First-principles data

r²SCAN predicts that an In atom (bonded to 5 O at 2.08 to 2.25 Å) in a-InGaZnO<sub>4</sub> (low density, 4.75 g/cc) (defect-free, quenched sample 7) (remark: such values missed their lab check, which had only other elements; a learned potential made the glass) has a C_Q (e²qQ/h) of ¹¹⁵In of 217 MHz and an EFG asymmetry parameter η of 0.73.